Computed values

Within r2SCAN, ReNb$_3$Ta$_4$ [P4/mmm] is found to have a lightness (L*) of 77, an a* coordinate in CIELAB color space of 1, a CIE b* of 0.00 and a chroma C* of 1. Al$_4$ScY$_3$ [P4/mmm] was studied in r2SCAN, where its lightness (L*) equals 82, its a* coordinate in CIELAB color space equals 0.00, its CIE b* equals 2 and its chroma C* equals 2. Within r2SCAN+rVV10, Sc$_4$SbTe$_3$ [Cmmm] is found to have a lightness (L*) of 58, an a* coordinate in CIELAB color space of 1, a CIE b* of -5 and a chroma C* of 6. Within r2SCAN+rVV10, Y8Sn3SbTe4 [R-3m] is found to have a lightness (L*) of 68, an a* coordinate in CIELAB color space of 0.00, a CIE b* of 3 and a chroma C* of 3. Within r2SCAN, In$_2$Mg$_6$N [Fm$\bar{3}$m] is found to have a lightness (L*) of 81, an a* coordinate in CIELAB color space of 2, a CIE b* of -6 and a chroma C* of 6. Within r2SCAN, PtZr$_6$C$_4$ [Cmcm] is found to have a lightness (L*) of 70, an a* coordinate in CIELAB color space of 2, a CIE b* of -1 and a chroma C* of 2. HfScCa$_2$Sb$_4$ [P2/m] was studied in r2SCAN+rVV10, where its lightness (L*) equals 67, its a* coordinate in CIELAB color space equals 6, its CIE b* equals 10 and its chroma C* equals 11. Within r2SCAN, Sn$_2$Pd$_6$P [P$\bar{6}$2m] is found to have a lightness (L*) of 82, an a* coordinate in CIELAB color space of -2, a CIE b* of 7 and a chroma C* of 7. Within r2SCAN+rVV10, Ca2IrB [R3m] is found to have a lightness (L*) of 67, an a* coordinate in CIELAB color space of 9, a CIE b* of -11 and a chroma C* of 14. Within r2SCAN, In$_3$Pt$_5$ [Cmmm] is found to have a lightness (L*) of 81, an a* coordinate in CIELAB color space of -3, a CIE b* of 4 and a chroma C* of 5. La$_2$Rh$_4$Ge$_3$Bi [P$\bar{4}$m2] was studied in r2SCAN, where its lightness (L*) equals 74, its a* coordinate in CIELAB color space equals 3, its CIE b* equals 3 and its chroma C* equals 4. Within r2SCAN, RhRuTiMg [F$\bar{4}$3m] is found to have a lightness (L*) of 76, an a* coordinate in CIELAB color space of -3, a CIE b* of -3 and a chroma C* of 4.